{"compound": "a regular Si-O bond near the interface of HfO2/nitrided SiO2 on Si(001)", "system": "1.4 Å into the amorphous SiO2 from interface 2, the first interface of SiO2 with HfO2, total charge 0, reaction: Si-O + H2O → Si-OH + H-O", "method": "HISS", "remark": "one path at one site in one model; the reactants have a lower arrangement; not checked against measurements", "energy of the initial state relative to the neutral site alone and H2O in the gas [eV]": -0.10}
{"compound": "regular Hf-O bond in the near-interface region of HfO₂ on the (001) surface of Si", "system": "1.7 Å into the amorphous HfO2 from interface 1, the upper (001) face of Si against HfO2, total charge 0, reaction: among the atoms of Hf-O + H2O, a step that breaks Si-O, Hf-O and O-H and forms Si-O, Si-O and O-H", "method": "HISS", "remark": "one path at one site in one model; not checked against measurements", "energy of the initial state relative to the neutral site alone and H2O in the gas [eV]": 0.36, "energy of the final state relative to the neutral site alone and H2O in the gas [eV]": 1.91}
{"compound": "O vacancy near the GeO₂/Ge(001) interface (model 2)", "system": "1.5 Å into the Ge from interface 1, total charge 0, reaction: Ge-Ge + H2O → Ge-OH + H-Ge", "method": "HISS", "remark": "one path at one site in one model; not checked against measurements", "energy of the initial state relative to the neutral site alone and H2O in the gas [eV]": -0.29, "energy of the transition state relative to the neutral site alone and H2O in the gas [eV]": 2.02}
{"compound": "O-vacancy center near the dielectric/semiconductor interface of HfO₂/SiO₂/s-Si₀.₇₅Ge₀.₂₅(001) (strained to Si)", "system": "2.6 Å into the amorphous SiO2 from interface 1, the upper (001) face of Si0.75Ge0.25 against SiO2, total charge 0, reaction: among the atoms of Si-Si + H2O, a step that breaks Si-H and O-H and forms Si-H and O-H", "method": "r2SCAN+rVV10", "remark": "one path at one site in one model; not checked against measurements", "energy of the initial state relative to the neutral site alone and H2O in the gas [eV]": -3.07, "energy of the final state relative to the neutral site alone and H2O in the gas [eV]": -3.05}
{"compound": "regular Si-O bond near the interface of SiO₂ on Si(001)", "system": "0.5 Å into the Si from interface 1, total charge 0, reaction: Si-O + H2O → Si-OH + H-O", "method": "HSE06", "remark": "one path at one site in one model; not checked against measurements", "energy of the initial state relative to the neutral site alone and H2O in the gas [eV]": -0.05, "energy of the transition state relative to the neutral site alone and H2O in the gas [eV]": 1.46, "energy of the final state relative to the neutral site alone and H2O in the gas [eV]": 0.75}